Calculated properties

TiMoSe2Te2 (P-6m2)
functional: EV93
density of states within about 0.2 eV of the Fermi energy: 0.375 states/eV per atom

TaW2B6 (R-3m), -1% uniaxial strain along [11-20]
functional: DFT-LDA
density of states within about 0.2 eV of the Fermi energy: 0.306 states/eV per atom

rock-salt cadmium selenide, (001) in-plane biaxial strain of +2%
functional: AM05
density of states within about 0.2 eV of the Fermi energy: 0.292 states/eV per atom
Fermi-surface average of v<sub>F</sub>: 4.038 10⁵ m/s

La1 N1 Ru2 Si2 (I4/mmm)
functional: HSE12s
density of states within about 0.2 eV of the Fermi energy: 0.136 states/eV per atom
Hill-averaged shear modulus G<sub>H</sub>: 72.30 GPa
modulus of elasticity (Hill average): 193.0 GPa
stiffness matrix element C11: 282.0 GPa
stiffness matrix element C12: 130.2 GPa
stiffness matrix element C13: 162.5 GPa